Simulation summary

## trigonal Ir₄NiCu (No. 156)
PET-OMat-S (machine-learned potential) results
remark: without LO-TO splitting
highest optical phonon frequency at Γ: 245 cm^-1

## orthorhombic HfVAl₂N₂ (No. 38)
MACE-MPA-0 (machine-learned potential) results
remark: without LO-TO splitting
highest optical phonon frequency at Γ: 520 cm^-1

## tetragonal CrMnAl₂ (No. 123)
PET-OMat-S (machine-learned potential) results
remark: without LO-TO splitting
highest optical phonon frequency at Γ: 337 cm^-1

## tetragonal MgCo₂Ge (No. 123)
MACE-MPA-0 (machine-learned potential) results
remark: without LO-TO splitting
highest optical phonon frequency at Γ: 341 cm^-1

## trigonal Ni₂Mn (No. 164)
MACE-MPA-0 (machine-learned potential) results
remark: not the ground state; without LO-TO splitting
highest optical phonon frequency at Γ: 232 cm^-1

## C14H22Cl2Cu2N4O2 (P-1), at 4 GPa
rVV10 results
remark: without LO-TO splitting
highest optical phonon frequency at Γ: 3218 cm^-1

## tetragonal Fe₂NiZnN (No. 123)
PET-OMat-S (machine-learned potential) results
remark: without LO-TO splitting
highest optical phonon frequency at Γ: 633 cm^-1

## tetragonal Ir₃Pd₂ (No. 139)
PET-OMat-S (machine-learned potential) results
remark: without LO-TO splitting
highest optical phonon frequency at Γ: 197 cm^-1